With PBE0-D4//rev-vdW-DF2, we obtain for gaseous In2(C2H6NO)2(Et)4 in the saturated vapor over solid In2(C2H6NO)2(Et)4 (C2H6NO has SMILES NCC[O-]) (molecular crystal, space group P21/c, 2 formula units per primitive cell, hypothetical packing copied from the Al analogue) (remark: the same calculation in rev-vdW-DF2 missed its lab check on differences between like compounds; melting and decomposition are ignored; this method overstates metal-organics' vapor pressures, on average over tenfold) a yi at T_sat(1 Torr) of 1.

With rev-vdW-DF2, we obtain for gaseous Bi2(Et)4 in the saturated vapor over solid Bi2(Et)4 (molecular crystal, space group P21/c, Z = 2 in the primitive cell) (remark: this method missed its lab check on differences between like compounds; melting and decomposition are ignored; this method overstates metal-organics' vapor pressures, on average over tenfold; this functional's sublimation energies depend on the pseudopotentials) a yi at T_sat(1 Torr) of 1.

With r2SCAN+rVV10//rev-vdW-DF2, we obtain for gaseous AgC17H34O2P in the saturated vapor over solid Ag2(thd)2(PEt3)2 (molecular crystal, space group P-1, Z = 2 in the primitive cell) (remark: the same calculation in rev-vdW-DF2 missed its lab check on differences between like compounds; melting and decomposition are ignored; a very soft mode may overstate the entropy and pressure) a yi at T_sat(1 Torr) of 1.